Calculated properties

1. Au1 In2 S1 (#166): r²SCAN V$_{zz}$(Au) -17.2 ×10²¹ V/m², EFG asymmetry (Au) 0.00, Au NQCC (absolute value) 227 MHz, highest ν$_{NQR}$(Au) 113 MHz